Crystal; Space group; Theory; Bulk modulus [GPa]
Ca2H3Br; P-3m1; DFT (PBEsol); 46
cubic Mo1 Nb1 W2; Fm-3m; DFT (PBEsol); 275
triclinic ordered Sr0.5Ca0.5RuPb2O6; P-1; SevenNet-l3i5 (machine-learned potential); 82
monoclinic ordered Al0.25Ga0.75GeSe; Pm; rVV10; 37